DFT results

SiFBr⁺ formation from gas-phase SiHFBr (e⁻ + SiHFBr → SiFBr⁺ + H + 2e⁻) / CCSD(T)//ωB97X-D3(BJ) (remark: not checked against measurements) / thermochemical threshold energy at 0 K 11.75 eV
process e⁻ + InCl$_{3}$(NH$_{3}$) → InCl$_{3}$⁻ + NH$_{3}$ (DEA, gas phase) / r2SCAN-D4//ωB97X-D3(BJ) (remark: not checked against measurements) / thermochemical threshold energy at 0 K -1.29 eV
the gas-phase ion-pair formation e⁻ + MoFCl3 → MoFCl2⁺ + Cl⁻ + e⁻ / CCSD(T)//ωB97X-D3(BJ) (remark: not checked against measurements) / thermochemical threshold energy at 0 K 8.89 eV
the gas-phase dissociative ionization e⁻ + WF4 → WF3 + F⁺ + 2 e⁻ / ωB97M-V//ωB97X-D3(BJ) (remark: not checked against measurements; a ground state's spin is unsure) / thermochemical threshold energy at 0 K 22.94 eV